We ran HSE06 ΔSCF on r2SCAN geometries on a magnesium–vacancy defect pair (MgIn–VP) in InP (indium monophosphide) (charge +2, atom: P with 1 Mg at 2.44 Å and 3 In at 2.53 to 2.57 Å, 2.4 Å from the defect) (remark: such values missed their lab check, which had only other elements; one k-point can split like atoms by about 0.3 eV) and found that its E_B(P 2p) − E_B(P 2p, perfect crystal) is 0.11 eV.
We ran r2SCAN ΔSCF on a magnesium–silicon defect pair (MgGa–SiGa) in GaP (gallium monophosphide) (charge 0, atom: P with 1 Si at 2.24 Å, 2 Ga at 2.37 Å and 1 Mg at 2.50 Å, 2.2 Å from the defect) (remark: such values missed their lab check, which had only other elements; one k-point can split like atoms by about 0.3 eV) and found that its E_B(P 2p) − E_B(P 2p, perfect crystal) is -0.05 eV, its initial-state contribution to the P 2p core-level shift relative to the perfect crystal is -0.17 eV and its final-state contribution to the P 2p core-level shift relative to the perfect crystal is 0.12 eV.